DFT results

Q: What does r²SCAN give for A15 V3Ge (+1% uniaxial strain parallel to [111])?
A: The density of states within about 0.2 eV of the Fermi level is 1.394 states/eV per atom, the energy relative to the unstrained cell is 0.508 meV/atom and the uniaxial stress, positive in tension is 1.528 GPa.

Task: estimate the rVV10 result for Ge2InSbTe5 in P3m1, #156 (+1.6% [1-100] uniaxial strain, lateral dimensions fixed).
Answer: density of states within about 0.2 eV of the Fermi level 0.340 states/eV per atom, energy relative to the unstrained cell 1.463 meV/atom and uniaxial stress, positive in tension 0.923 GPa

Q: What does RPBE give for ZnN2 in I4/mmm, #139?
A: The density of states within about 0.2 eV of the Fermi level is 0.620 states/eV per atom and the mean Fermi velocity is 5.017 10⁵ m/s.

Task: estimate the GGA-PBE result for a sheet of TiSe2 (isotropic in-plane strain of -0.5%).
Answer: density of states within about 0.2 eV of the Fermi level 0.285 states/eV per atom, energy relative to the unstrained cell 0.879 meV/atom and mean in-plane stress, positive in tension -0.356 N/m